DFT results

At the DFT (PBEsol) level, LaCu2P2 (Fmmm) shows a cell volume per atom of 16.5 Å³/atom. According to TM, a neutral Ga vacancy (site 3 of 6) in Ga6Al2P5As3 (Pm) (32-atom cell) has a calculated max. energy gap near EF of 0.800 eV and a calculated occupied-unoccupied gap of 0.000 eV. At the r2SCAN+SOC level, the (110) surface of TiRh₅Ga₄ (P4/mmm) (6.2 Å thick) shows a density of states within about 0.2 eV of the Fermi energy of 0.573 states/eV per atom. According to HSEsol, the (100) surface of SrPdAl₃ (I4mm) (10.8 Å thick) (remark: doubtful: it includes the strain energy of another functional's geometry) has a γ_surf of 1.17 J/m2. According to HSE06 hybrid DFT, MnIrCoGe (F-43m) has a second-order elastic constant C44 of 107.4 GPa, a highest spin magnetic moment among all atomic sites of 3.870 μ_B and a νH of 0.316. According to MACE-MPA-0 (machine-learned potential), BaSnS₃ (C2/m) has a ΔEf of -1.08 eV/atom. At the MS-PBEl level, N incorporated on the S sublattice in Li₄SSe (P4/mmm) (substitution level 1/4) shows a total magnetization of the cell of 1 μ_B and a highest spin magnetic moment among all atomic sites of 0.546 μ_B. At the HSE06 hybrid DFT level, the (0001) surface of UPt₃ (P6₃/mmc) (7.4 Å thick) shows a density of states within about 0.2 eV of the Fermi energy of 0.100 states/eV per atom, a near-EF spin polarization of 4.89 % and a highest spin magnetic moment among all atomic sites of 1.916 μ_B. According to AM05, Ir incorporated on the Pd sublattice in hexagonal PdTe (substitution level 1/16) (remark: doubtful: it includes the strain energy of another functional's geometry) has a ΔE_sub of 0.82 eV. According to MACE-MPA-0 (machine-learned potential), the (100) surface of Fe2CoPdNi2 (C2/m) (3.8 Å film) has a γ_surf of 2.03 J/m2. At the DFT (PBEsol) level, the (110) surface of Ti₂TaGe (P4/mmm) (9.4 Å thick) shows a density of states within about 0.2 eV of the Fermi energy of 0.954 states/eV per atom. According to HSE12, Cu incorporated on the Zn sublattice (14-fold site) in Ir₄Zn₃Si (I4/mmm) (substitution level 1/12) has a density of states within about 0.4 eV of the Fermi energy of 0.204 states/eV per atom. At the r2SCAN meta-GGA level, the (010) surface of LaY₃S₆ (P2₁/m) (7.9 Å thick) shows an E_vac − E_VBM of 5.78 eV. At the DFT (PBEsol) level, Ge incorporated on the Sn sublattice in La₅AuSn₂ (Pbam) (substitution level 1/8) shows a ΔE_sub of 0.11 eV. According to HSEsol, Sc₂Ag₂SnS₆ (C2/m) has a calculated minimum direct band gap of 1.697 eV and a hole eff. mass (directional harmonic avg.) of 0.663 m₀. At the vdW-DF2 level, the (010) surface of RuCo2Ni2Al5 (Amm2) (4.0 Å film) shows an electron work function of 4.82 eV. According to r2SCAN meta-GGA, Sb incorporated on the Ga sublattice in MAX-phase Ta₂GaC (substitution level 1/8) (remark: doubtful) has a ΔE_sub of 1.24 eV. At the PET-MAD-S 1.6 (machine-learned potential) level, Nb₂SnPb₃ (Fdd2) shows a transverse acoustic velocity vT in polycrystalline form of 2.067 km s⁻¹ and a θD from the mean sound velocity of 238.0 K. According to r2SCAN+rVV10, a 2D slab of RhSb₃S₈ (R3̄m) (2-layer slab) has a density of states within about 0.2 eV of the Fermi energy of 0.471 states/eV per atom. At the MS-B86bl level, Lu incorporated on the Sc sublattice (site 2 of 3) in Sc₃HfC₂Sb₂ (P3m1) (substitution level 1/12) (remark: doubtful: it includes the strain energy of another functional's geometry) shows a ΔE_sub of 0.22 eV. At the r2SCAN+SOC level, the (112̄0) surface of Ta₄C₂SbAs (P6̄m2) (6.6 Å thick) shows an electron work function of 4.30 eV. According to r2SCAN meta-GGA, Pd incorporated on the Ag sublattice (next to 10 Ag and 2 As) in Ag₈As (I4/mmm) (substitution level 1/24) has a unit-cell parameter a of 8.714 Å, a unit cell dimension c of 4.118 Å, an average distance from the impurity site to the 12 nearest atoms of 2.879 Å and a change in cell volume per atom of -0.568 %. According to DFT-LDA, a 2D slab of MnIrCl₆ (C2) (thickness 1 layer) has an E_vac − E_VBM of 6.31 eV. According to r2SCAN meta-GGA, PdNiGe2 (P21/m) has a separation of the closest pair of atoms of 2.329 Å. At the HISS level, a (100) surface slab of BaCdBiF (slab thickness of about 9 Å, indexed in the ordered cell, Bi atoms nearest the surface replaced with As) shows a calculated bandgap energy of 1.15 eV. According to r2SCAN meta-GGA, NH₄At (P4̄3m) has a calculated max. energy gap near EF of 2.912 eV and a calculated occupied-unoccupied gap of 2.912 eV. At the DFT (PBEsol) level, Hf₂PdSi₂ (C2/m) (remark: without LO-TO splitting) shows an ω_max(Γ) of 465 1/cm. According to BEEF-vdW, the (110) surface of CdSnO₂ (P2₁/m) (8.3 Å thick) has an E_vac − E_CBM of 3.79 eV. According to HSE06 hybrid DFT, Li₂HgHF₆ (C2/m) has a calculated bandgap energy of 0.00 eV. At the r2SCAN+rVV10 level, Sn incorporated on the Ni sublattice in ilmenite NiTiO₃ (R3̄) (doped with 25% tin) (remark: not the ground state) shows a total magnetization of the cell of 6 μ_B and a highest spin magnetic moment among all atomic sites of 1.675 μ_B. According to HSE06 hybrid DFT, CsMgZn₃P₃ (Pmm2) has a calculated bandgap energy of 1.33 eV. At the DFT-LDA level, Cd substituting for Ag in CaAgZnSi2 (I-4m2) (1 in 5) shows a density of states within about 0.4 eV of the Fermi energy of 0.191 states/eV per atom.